| formula | case | theory | remark | result |
|---|---|---|---|---|
| gallium- and yttrium-codoped wurtzite AlN, with 16.7% and 16.7% of cation sites occupied, respectively | stress-free, one Al32Ga8Y8N48 SQS, homogeneous ferroelectric reversal along the path through the layered-hexagonal nonpolar reference | r2SCAN+rVV10 | - | volume per cation site (at the transition state) 22.27 Å³; c/a ratio (at the transition state) 1.300; calculated band gap (at the transition state) 2.53 eV |
| Ce-substituted Pca2₁ ZrO2, 12.5% of cation sites | (001) thin film, +2% epitaxial strain, one Zr28Ce4O64 SQS supercell, lowest unconstrained path found for ferroelectric switching of 32 f.u. | r2SCAN+rVV10 | - | volume per cation site (at the transition state) 36.02 Å³; calculated band gap (at the transition state) 2.30 eV |
| Sr,Ta-codoped polar orthorhombic ZrO2 (Pca2₁) with 6.25% Sr and 12.5% Ta on the cation sites | fully relaxed at zero stress, one Zr26Ta4Sr2O64 special quasirandom structure, uniform switching path that exchanges the polar and spacer layers | r2SCAN+rVV10 | the band's highest image may be no saddle; another path to the same state is lower | volume per cation site (at the transition state) 36.44 Å³; calculated band gap (at the transition state) 4.21 eV |
| (Sr, Zr) co-doped layered hexagonal AlN with 12.5% Sr and 12.5% Zr on the cation sites, layers held flat | zero pressure, one Al36Sr6Zr6N48 SQS | r2SCAN+rVV10 | - | volume per cation site 23.05 Å³; c/a ratio 1.226 |
| antipolar Pbca-ZrO2 with 6.25% of the host cations replaced by barium and 3.12% of the oxygen sites left vacant to compensate | εxx = εyy = 0% referred to the polar phase's (001) plane, this phase's own lowest-energy orientation, one SQS realization, Zr30Ba2O62 | r2SCAN+rVV10 | - | volume per cation site 34.54 Å³; mean in-plane stress (positive if tensile) 1.3 GPa |
| polar orthorhombic (Pca21) Hf0.75Zr0.25O2 with Ga on 12.5% of the cation sites and compensating vacancies on 3.12% of the O sites | stress-free, one quasi-random Hf21Zr7Ga4O62 cell, uniform polarization reversal with oxygen crossing the cation planes, through Pbcm | r2SCAN+rVV10 | includes an atom's hop to another site | volume per cation site (at the transition state) 32.42 Å³; calculated band gap (at the transition state) 4.12 eV |
| Zn,W-codoped polar orthorhombic Hf0.5Zr0.5O2 (Pca2₁) with 3.12% Zn and 3.12% W on the cation sites | zero stress, one Hf15Zr15ZnWO64 SQS supercell, coherent switching, oxygen moving across the cation planes, Pbcm pathway | r2SCAN+rVV10 | - | volume per cation site (at the transition state) 32.58 Å³; calculated band gap (at the transition state) 2.69 eV |
| rock salt AlN with Be on 16.7% of the cation sites and Zr on 16.7% of the cation sites | stress-free, one quasi-random Al32Be8Zr8N48 cell | r2SCAN+rVV10 | - | volume per cation site 18.01 Å³ |